| Formula | Space group | System | Theory | Remark | Result |
|---|---|---|---|---|---|
| Cu2GeS3 | Cmc21 | Si substituting for Ge, 1 in 6 | LDA | doubtful: it includes the strain energy of another functional's geometry | substitution energy -0.82 eV |
| SnAgYTe3 | P21/m | neutral Y-on-Ag antisite (YAg), 24-atom cell | HSE06 | - | calculated widest gap near the Fermi level 0.612 eV; calculated gap between filled and empty levels 0.000 eV |
| RhMn4Ta5 | P4/mmm | - | HSE06 | doubtful: it includes the strain energy of another functional's geometry | energy of formation 0.21 eV/atom |
| Zn3BeSe4 | R3m | (11-20)-oriented surface, 3.9 Å film | r2SCAN+rVV10 | - | surface energy 0.44 J/m2 |
| Ti2WSi2C5 | R3m | N on the C site (NC) (site 5 of 5), 20% N | r²SCAN | - | density of states within about 0.4 eV of the Fermi level 0.244 states/eV per atom |
| Pt2BiTe3 | P-3m1 | neutral Te-on-Bi antisite, 36-atom cell, from the pure elements | PBEsol | - | defect formation energy -0.32 eV |
| Li8Pb3 | C2/m | (110) surface, 8.1 Å film | OFR2 | - | work function 3.71 eV |
| Au3RbSi | R3 | neutral Au vacancy (VAu), 35-atom cell, from the pure elements | PBEsol | - | defect formation energy 0.13 eV |
| Mn3BaAs3 | P63/m | (0001)-oriented surface, 4.1 Å film | r²SCAN | doubtful | electron affinity 4.44 eV |
| Na2TiNi2S4 | P-1 | - | PBEsol | - | lattice constant a 3.484 Å; lattice constant b 6.713 Å; lattice constant c 6.897 Å |
| Al5FeHf | P4/mmm | Co on the Fe site (CoFe), 1 in 4 | mBEEF | - | density of states within about 0.4 eV of the Fermi level 0.367 states/eV per atom |
| Au6Zr2Sc | C2/m | (010)-oriented surface, 15.3 Å film | HISS | - | density of states within about 0.2 eV of the Fermi level 0.316 states/eV per atom |
| Pt2CuZn | P4/mmm | - | HSE03 | doubtful: the average over energy may be far from the value at the Fermi level itself, and can even change the other way | density of states within about 0.4 eV of the Fermi level 0.320 states/eV per atom |
| Cd7HgS6Te2 | P3m1 | neutral S vacancy (site 2 of 6), 48-atom cell, from the pure elements | PET-MAD-S 1.6 (machine-learned potential) | - | defect formation energy 2.94 eV |
| PdSc3O | Cmcm | (110)-oriented surface, 9.5 Å film | HSE06 | - | work function 3.33 eV |
| ordered In1.5Al0.5O3 | P-6m2 | (11-20)-oriented surface, 5.1 Å film | LDA | doubtful: it includes the strain energy of another functional's geometry | surface energy 1.49 J/m2 |
| TaOCl2Br | C2/m | Te on the Cl site (TeCl) (2-fold site), 1 in 12 | optB88-vdW | - | net spin moment of the cell 1.002 μB; largest spin moment on one atom 0.459 μB |
| NiIr2 | Pnma | (001)-oriented surface, 3.9 Å film | HISS | doubtful: it includes the strain energy of another functional's geometry | surface energy 1.73 J/m2 |
| TiMo | Pmmn | (010) surface, 8.9 Å film | BLYP | doubtful: it includes the strain energy of another functional's geometry | surface energy 1.86 J/m2 |
| UPS | P4/nmm | Sb substituting for S, 12.5% Sb | HSE06 | - | net spin moment of the cell 16.61 μB; largest spin moment on one atom 1.902 μB |
| ZnMgSSe | Cm | Li on the Zn site (LiZn) (site 1 of 3), 1 in 9 | r²SCAN | - | lattice constant a 14.90 Å; lattice constant b 3.983 Å; lattice constant c 9.557 Å; mean distance from the doped site to its 4 nearest neighbours 2.479 Å; change in volume per atom 0.014 % |
| Ru6TiTa | Pmm2 | - | r2SCAN+rVV10 | doubtful: it includes the strain energy of another functional's geometry | energy of formation -0.18 eV/atom |
| Pd2Nb5 | I4/mmm | - | PET-OMat-S (machine-learned potential) | - | bulk modulus 173 GPa |
| MnPt4Ni5 | P4/m | (110) surface, 8.4 Å film | HSE06 | doubtful | spin polarisation near the Fermi level -35.59 % |